DFT results

PET-OMat-S (machine-learned potential) run on Zr2Ge (I4/mmm) finished: lowest optical phonon at the zone centre (negative if imaginary) = 105.1 cm⁻¹
PBEsol run on LiScPdSn (F-43m) finished: lowest optical phonon at the zone centre (negative if imaginary) = 151.0 cm⁻¹
EAM (force field) run on Ti2MoCu (P4/mmm) (remark: doubtful: it relaxed to a cell whose proportions differ from the given one's by over 8%) finished: lowest optical phonon at the zone centre (negative if imaginary) = 146.6 cm⁻¹
rVV10 run on Li2ReBr6 (P-31m) (remark: not the ground state) finished: lowest optical phonon at the zone centre (negative if imaginary) = 56.28 cm⁻¹
PBEsol run on Pd5Sn (R32) finished: lowest optical phonon at the zone centre (negative if imaginary) = 74.62 cm⁻¹
MACE-MPA-0 (machine-learned potential) run on In3Cu2Co2Sb3 (P3m1) finished: lowest optical phonon at the zone centre (negative if imaginary) = 41.45 cm⁻¹
PET-MAD-S 1.6 (machine-learned potential) run on MgRuGa (I4mm) finished: lowest optical phonon at the zone centre (negative if imaginary) = 174.6 cm⁻¹
Stillinger-Weber (force field) run on Hg2ZnTe3 (I-4m2) finished: lowest optical phonon at the zone centre (negative if imaginary) = 44.27 cm⁻¹
PBEsol run on MnFe2Co3 (P4/mmm) finished: lowest optical phonon at the zone centre (negative if imaginary) = 154.9 cm⁻¹
r2SCAN run on CaCuBi (P4/nmm) finished: lowest optical phonon at the zone centre (negative if imaginary) = 21.58 cm⁻¹
PET-MAD-S 1.6 (machine-learned potential) run on La2RhSn4 (Amm2) finished: lowest optical phonon at the zone centre (negative if imaginary) = 33.67 cm⁻¹
PBEsol run on Ti2TaCo3 (P4/mmm) finished: lowest optical phonon at the zone centre (negative if imaginary) = 87.22 cm⁻¹
PBEsol run on La3Rh2CuIn3 (P-62m) finished: lowest optical phonon at the zone centre (negative if imaginary) = 71.20 cm⁻¹
PBEsol run on CrCo5Al4 (P4/mmm) finished: lowest optical phonon at the zone centre (negative if imaginary) = 104.4 cm⁻¹
PBEsol run on Ga4BAs3Sb2 (R3m) finished: lowest optical phonon at the zone centre (negative if imaginary) = 38.36 cm⁻¹
PET-OMat-S (machine-learned potential) run on BaFe2Si2 (I4/mmm) finished: lowest optical phonon at the zone centre (negative if imaginary) = 111.3 cm⁻¹